DFT results

We ran HSE06 on CuMgSnS4 [Imma] and found that its calculated minimum direct band gap is 0.18 eV.

We ran r²SCAN on TiPdPtIn [F-43m] and found that its Ti 3d electron count per atom (filled states) is 2.7, its centroid of the occupied Ti 3d PDOS (E_F = 0) is -2.39 eV, its Pd 4d electron count per atom (filled states) is 9.3, its centroid of the occupied Pd 4d PDOS (E_F = 0) is -3.49 eV, its Pt 5d electron count per atom (filled states) is 9.0 and its centroid of the occupied Pt 5d PDOS (E_F = 0) is -3.85 eV.

When Al₂(CN₂)₃ [R-3c] is calculated with GW (G0W0 from r2SCAN), the calculated E_g is 5.5 eV.

When Cs₂Tb₆N₂Te₇ [C2/m] is calculated with r2SCAN+rVV10, the N NQCC (absolute value) is 0.823 MHz and the highest ν_NQR(N) is 0.795 MHz.

We ran r2SCAN+rVV10 on Fr₂InAmI₆ [Fm-3m] and found that its formation enthalpy is -1.3 eV atom⁻¹.

We ran r²SCAN on Y₂Sc₃In₄ [Pnma] and found that its In 5p electron count per atom (filled states) is 2.6 and its centroid of the occupied In 5p PDOS (E_F = 0) is -1.60 eV.

We ran r²SCAN on CeAuAl [Pnma] and found that its bulk modulus B is 76 GPa.

When Cs4TlAg3F12 [Im-3m] is calculated with HSE06, the calculated E_g is 0.0 eV.

We ran r²SCAN on Cu₇GaAl₄ [P-1] and found that its width of the energy range where the principal components of Re ε differ in sign is 0.00 eV and its absorptive part ε_2 of the interband dielectric function averaged from 800 to 2500 nm is 35.

When PdSbAs [P2₁3] is calculated with r²SCAN, the formation enthalpy is -0.3 eV atom⁻¹.

When Ti₂AgAu [P4mm] is calculated with r²SCAN, the bulk modulus B is 142 GPa.

We ran r²SCAN on Fe₂Ga [P6₃/mmc] and found that its ħω_p (intraband, unscreened) is 5.97 eV, its unscreened plasma energy (minimum over polarisation directions) is 5.35 eV, its lowest volume plasmon energy E_p is 17.77 eV, its −ε_1/ε_2 at 633 nm is 0.08, its solar absorptivity of the opaque material is 38 % and its luminous transmittance T_lum for a 10 nm thin film is 27 %.